First-principles data

With HSE06, we obtain for a cadmium dopant on an indium site in bixbyite In₂O₃ (charge +1, spin 1, on the In site with 6 O at a mean 2.19 Å, about C2 symmetry, nucleus: In with 6 O at 2.13 to 2.22 Å, 4.33 Å from the atom with the most spin, mean of 2 alike) (remark: a lower, rearranged state exists; the isotropic part lacks core polarization) a smallest-magnitude principal value of the ¹¹⁵In hyperfine tensor of -23.3 MHz, an indium-115 hyperfine tensor eigenvalue with the second-largest absolute value of -24.8 MHz and a largest-magnitude principal component of the indium-115 hyperfine interaction of -25.1 MHz. Calculations on the nitrogen–oxygen complex (N_P–O_P) in zinc-blende InP (charge 0, spin 1/2, about Cs symmetry, nucleus: In with 1 N at 2.25 Å and 2 P at 2.63 Å, with the most spin) with HSE06 (remark: the isotropic part lacks core polarization) yield a smallest-magnitude principal value of the ¹¹⁵In hyperfine tensor of 3340 MHz, an indium-115 hyperfine tensor eigenvalue with the second-largest absolute value of 3351 MHz and a largest-magnitude principal component of the indium-115 hyperfine interaction of 3593 MHz.